Simulation summary

rhombohedral GaInMgO4 in #160 was studied in HSE06, on the structure from r²SCAN, of the electrons alone, at long wavelengths, where its Δn (HSE06) equals 0.056 and its HSE06 refractive index equals 1.871.

Within HSE06, on the structure from r²SCAN+rVV10, of the electrons alone, at long wavelengths, rhombohedral HfH2Te in #160 is found to have a Δn (HSE06) of 0.719 and a HSE06 refractive index of 3.919.

Within HSE06, on the structure from r²SCAN, of the electrons alone, at long wavelengths, monoclinic ZrSi2O6 in #15 is found to have a Δn (HSE06) of 0.052 and a HSE06 refractive index of 1.696.

Within HSE06, on the structure from r²SCAN, of the electrons alone, at long wavelengths, monoclinic W2K2O7 in #14 is found to have a Δn (HSE06) of 0.227 and a HSE06 refractive index of 1.898.

Within HSE06, on the structure from r²SCAN+rVV10, of the electrons alone, at long wavelengths, tetragonal Ga2Se5 in #87 is found to have a Δn (HSE06) of 0.607 and a HSE06 refractive index of 3.067.

rhombohedral NaSbTe2 in #166 was studied in HSE06, on the structure from r²SCAN+rVV10, of the electrons alone, at long wavelengths, where its Δn (HSE06) equals 1.353 and its HSE06 refractive index equals 3.748.

Within HSE06, on the structure from r²SCAN, of the electrons alone, at long wavelengths, orthorhombic SnGa2O4 in #40 is found to have a Δn (HSE06) of 0.078 and a HSE06 refractive index of 1.934.

orthorhombic Ti2CdO5 in #63 was studied in HSE06, on the structure from r²SCAN+rVV10, of the electrons alone, at long wavelengths, where its Δn (HSE06) equals 0.068 and its HSE06 refractive index equals 2.154.

As measured, GdBO3 (phase not stated) has a refractive index of 1.831 (at 589 nm, greatest principal value). Within HSE06, on the structure from r²SCAN, of the electrons alone, at long wavelengths, GdBO3 in C2/c is found to have a Δn (HSE06) of 0.015 and a HSE06 refractive index of 1.822.

In the lab, YF3 (Pnma) shows a refractive index of 1.46 (at 2500 nm). YF3 in Pm-3m was studied in HSE06, on the structure from r²SCAN, of the electrons alone, at long wavelengths, where its Δn (HSE06) equals 0.000 and its HSE06 refractive index equals 1.354.

Within HSE06, on the structure from r²SCAN+rVV10, of the electrons alone, at long wavelengths, orthorhombic Ti3GeO8 in #21 is found to have a Δn (HSE06) of 0.015 and a HSE06 refractive index of 2.203.

Within HSE06, on the structure from r²SCAN, of the electrons alone, at long wavelengths, rhombohedral HfZnO3 in #167 is found to have a Δn (HSE06) of 0.042 and a HSE06 refractive index of 2.022.

orthorhombic CaGe2O3 in #62 was studied in HSE06, on the structure from r²SCAN+rVV10, of the electrons alone, at long wavelengths, where its Δn (HSE06) equals 0.033 and its HSE06 refractive index equals 2.087.

tetragonal ZnCd2MgTe4 in #82 was studied in HSE06, on the structure from r²SCAN, of the electrons alone, at long wavelengths, where its Δn (HSE06) equals 0.013 and its HSE06 refractive index equals 2.555.

orthorhombic Zn2BaO3 in #36 was studied in HSE06, on the structure from r²SCAN, of the electrons alone, at long wavelengths, where its Δn (HSE06) equals 0.026 and its HSE06 refractive index equals 1.915.

Within HSE06, on the structure from r²SCAN, of the electrons alone, at long wavelengths, monoclinic In2Ge2O7 is found to have a Δn (HSE06) of 0.056 and a HSE06 refractive index of 1.847.